Computed values

[rev-vdW-DF2] bare Cu(100), ordered monolayer of the carboxylic acid C12H24O2 (R-COOH → RCOO* + ½ H2, R = undecyl), 4.51 molecules per nm², 2 per cell (remark: this kind of calculation missed its lab check): coating thickness t (highest atom of the surface before coating to highest atom of the monolayer, H ignored) = 14.2 Å
[r2SCAN on r2SCAN+rVV10 geometries] bare monoclinic HfO2(-111), Si atom (in SiH3; bonded to 3 H, and to O of the surface) of reacted SiH4 (split into SiH3 (on O) and H (on Hf)), coverage 0.76 per nm² (remark: other products may be lower): Si Bader charge (ground state) = 2.77 e, Bader charge of Si with the core hole (hole charge included) = 2.17 e, extra electrons in the adsorbate's Bader volumes with the core hole relative to the ground state (overestimate of charge transfer) = 0.32
[hybrid DFT (HSE06)] InGaZnO₄ [P2/m], Zn_Ga-N_O pair, Ga and Zn ordered in rows, charge +1, spin 1/2, on the O site with 2 Ga and 2 Zn at a mean 1.99 Å, about Cs symmetry, nucleus: Zn with 4 O at 1.91 to 2.01 Å, part of the defect, 3.16 Å from the atom with the most spin (remark: this charge is never the stable one): ⁶⁷Zn electric quadrupole coupling e²qQ/h = 10.2 MHz, η_Q = 0.47, N↑ − N↓ in the atom's Voronoi cell = 0.000 electrons
[hybrid DFT (HSE06)] self-trapped holes (a peroxide at charge +2) in amorphous Ga2O3, on atoms within a few Å of an O site at the top of the valence band, originally bonded to Ga at 1.87 Å, Ga at 1.98 Å, Ga at 2.07 Å (remark: a learned potential made the glass; not checked against measurements, and a related check on crystals missed; a single hole may be bound too weakly; one site in one model): defect correlation energy U_eff = -0.43 eV
[PBEsol + Boltzmann transport with a constant mean free path] tr6-CaGe₂, structure optimized with r2SCAN (remark: the same calculation in r2SCAN missed its lab check; the mean Hall coefficient's sign depends on the scattering that is assumed): low-field ordinary Hall constant at 295 K for a field applied along the a direction (positive if hole-like) = -26.2 ×10⁻¹⁰ m³/C, low-field ordinary Hall coeff. (295 K, B ∥ c, n-type negative) = -37.4 ×10⁻¹⁰ m³/C, orientationally averaged weak-field ordinary Hall coefficient at 295 K = -29.9 ×10⁻¹⁰ m³/C
[HSE06 ΔSCF on r2SCAN+rVV10 geometries] amorphous SiO₂ surface with OH at an areal density of 4.1 nm⁻², Cl atom (bonded to Al; accepting an H bond from O) of intact adsorbed AlMe2Cl, surface concentration Γ = 0.69 nm⁻² (remark: its lab check passed, but had no case like this; one small patch, and a learned potential made the glass; the surface is metastable, as it has a lower form): BE(Cl 2p3/2) relative to E_vac of the surface prior to adsorption (single-line experimental calibration) = 204.26 eV
[r2SCAN+rVV10//rev-vdW-DF2] the reaction (CH3)3CNH2* → CH3C(CH2)(CH3)NH2* + H* on Mo/N-terminated β-Mo2N(001) (remark: the same calculation in rev-vdW-DF2 missed its lab check): transition-state energy relative to the adsorbed reactant = 0.68 eV, apparent activation energy relative to the gas-phase reactant = -1.06 eV
[B2GP-PLYP-D3(BJ)//ωB97X-D3(BJ)] the gas-phase dissociative ionization e⁻ + SnMeI → SnMe⁺ + I + 2 e⁻ (remark: not checked against measurements): thermochemical threshold at 0 K = 9.59 eV